Calculated properties

Within HSE06 ΔSCF on r²SCAN geometries, an O atom (of a hydroxyl; neighbours In at 2.18 Å (which has 5 O), In at 2.30 Å (6 O), In at 2.63 Å (6 O); H at 0.978 Å; 0.98 Å from the defect) at interstitial H (charge +1; as a hydroxyl; nearest metals Zn at 2.7 Å, In at 2.7 Å, In at 2.9 Å, Zn at 3.0 Å and In at 3.2 Å) in amorphous In-Zn oxide (In:Zn = 2:1) (remark: a learned potential made the glass; without the cell's charged background, about 0.2 eV higher per unit of positive charge) is found to have an O 1s core-level shift (CLS) from the mean O binding energy in the pristine film of 1.41 eV. Within transition-state theory on rev-vdW-DF2//r²SCAN+rVV10 (no better than guessing on published processes), the initial uptake of (cyclopentadienyl)trimethoxohafnium with no inhibitor on clean Cu(111) versus NH2-terminated AlN(0001) with one quarter of the top Al atoms carrying NH3 instead (precursor pressure of 10 Pa) (remark: this method missed its lab check on sticking probabilities; first steps on ideal surfaces, not a film's selectivity; the limits are for a further step that takes 1 s or no time; this approach missed its lab check on selectivity; uptake on AlN may be too low) is found to have a lower bound on the base-10 logarithm of the uptake rate on Cu(111) relative to AlN at 150 °C of 10.7, a lower bound on the base-10 logarithm of the uptake rate on Cu(111) relative to AlN at 250 °C of 6.8, a lower bound on the base-10 logarithm of the uptake rate on Cu(111) relative to AlN at 350 °C of 4.3, an upper bound for the uptake rate on Cu(111) relative to that on AlN, as log10, at 150 °C of 11.9, an upper bound for the uptake rate on Cu(111) relative to that on AlN, as log10, at 250 °C of 9.9 and an upper bound for the uptake rate on Cu(111) relative to that on AlN, as log10, at 350 °C of 8.5. Within ωB97X-D3(BJ), gaseous MoOS2⁻ (doublet, anion of: oxodisulfidomolybdenum) is found to have a Hirshfeld partial charge on molybdenum of 0.46 e, a Hirshfeld partial charge on oxygen of -0.44 e, a partial charge per S atom (Hirshfeld) of -0.51 e, a Hirshfeld Nα − Nβ for the Mo atom of 1.04, a Hirshfeld Nα − Nβ for the O atom of 0.00 and a Hirshfeld spin density on each sulfur atom of -0.02. Within CCSD(T)//ωB97X-D3(BJ), the gas-phase dissociative ionization e⁻ + SnCl2(OMe) → SnCl(OMe)⁺ + Cl + 2 e⁻ (remark: not checked against measurements) is found to have a thermochemical threshold at 0 K of 11.20 eV. Within PBEsol (partly with r²SCAN force constants) + T-matrix and Boltzmann transport, an Al interstitial defect (Al_{i}) in zinc-blende Ge0.5Si0.5 (ordered host, 1×10²⁰ defects per cm³ in charge state +1, excluding free-carrier scattering) (remark: the same calculation in r2SCAN missed its lab check on dopants that give free carriers; from a small supercell, whose images affect the defect strongly; the real, disordered material conducts heat much less well) is found to have a thermal conductivity (lattice part, 200 K) of 89.7 W/m-K, a thermal conductivity (lattice part, 400 K) of 48.2 W/m-K and a thermal conductivity (lattice part, 600 K) of 33.8 W/m-K. Within LAK on r²SCAN geometries, an O atom (bonded to 3 In at 2.07 to 2.11 Å) in In-Ga-Zn oxide (amorphous, 4:1:1 metal atomic ratio) (quenched sample no. 1, free of defects) (remark: such values missed their lab check; a learned potential made the glass) is found to have an oxygen-17 quadrupolar coupling C_Q of 4.59 MHz. A surface Zr atom (bonded to 6 O, and to I of the adsorbate; 1.3 Å below the adsorbate-free surface's top heavy atom; one of 3 alike) beside reacted SiH2I2 (split into H2ISi (on O and Zr) and I (on Zr)) on clean m-ZrO2(-111) (surface coverage 0.75 nm⁻²) was studied in PBEsol ΔSCF on r²SCAN+rVV10 geometries (remark: its lab check passed, but had no case like this; other products may be lower; less sure for a transition metal in a compound), where its ΔEB(Zr 3d5/2) relative to the substrate line equals -0.05 eV. Within optB86b-vdW on r²SCAN geometries, vacancy-mediated Fe diffusion in Al2Cu (space group I4/mcm) (Al sublattice, paired with V_Al, rich limits at the elemental references or the onset of spontaneous vacancy formation, other compounds not considered) (remark: the same calculation in r2SCAN missed its lab check; an upper bound; a lower path may be missing; diffusion in real samples may be far faster) is found to have an activation energy of diffusion with equilibrium vacancies, Cu-rich of 1.83 eV and an activation energy of diffusion with equilibrium vacancies, Al-rich of 2.07 eV. 2H-MoSe2 (P63/mmc) with V on 3.12% of the Mo sites (5.0×10²⁰ cm⁻³) (bulk layered crystal, periodic array of neutral dopants, at the undoped r2SCAN+rVV10 lattice, no spin-orbit coupling) was studied in r²SCAN on r²SCAN+rVV10 geometries (remark: the same calculation in HSE06 missed its lab check), where its calculated band gap change of the undoped host at the same hole concentration in a jellium background equals 0.007 eV. An O atom (bonded to 1 Ga and 3 Zn; 3.28 Å from the defect) at an O vacancy (charge +2; the missing O was bonded to 2 In, 1 Ga and 1 Zn; nearest metals In at 1.9 Å, Zn at 2.0 Å, Ga at 2.4 Å, In at 2.6 Å and Zn at 3.2 Å) in amorphous In-Ga-Zn oxide (In:Ga:Zn = 1:1:4) was studied in r2SCAN meta-GGA (remark: such values missed their lab check; a learned potential made the glass; the sign means little, as η is near 1), where its oxygen-17 quadrupolar coupling C_Q equals 3.40 MHz and its quadrupole asymmetry parameter η equals 0.94. SiF3/α-cristobalite SiO2(101), single-silanol density 4.9 nm⁻² (coverage 0.61 × 10¹⁴ cm⁻², molecular state) was studied in r²SCAN+rVV10 (remark: at best metastable, as a reacted form is lower in r2SCAN+rVV10), where its E_def,surf equals 0.15 eV, its deformation energy of the adsorbate equals 0.12 eV, its interaction energy between the deformed adsorbate and the deformed surface equals -0.80 eV, its nonlocal vdW term of the adsorption energy equals -0.17 eV, its zero-point vibrational energy difference upon adsorption equals 0.03 eV and its highest harmonic wavenumber of the adsorbate equals 914 cm-1. Interstitial Ta in diamond cubic Si (space group Fd-3m) (charge 0, spin 1/2, about C3v symmetry, nucleus: Si with 4 Si at 2.35 to 2.48 Å and 1 Ta at 2.73 Å, 2.73 Å from the atom with the most spin, mean of 3 alike) was studied in PBEsol on HSE06 geometries (remark: sensitive to the k-mesh), where its spin density integrated over the atom's Voronoi cell equals 0.057 electrons.